DFT results

* KMg3ZnPAs2 (space group Pmm2): PBEsol θD from the mean sound velocity 233.5 K
* Rb2LaBiS4 (space group P2/m): PET-OMAD-S (machine-learned potential) θD from the mean sound velocity 225.4 K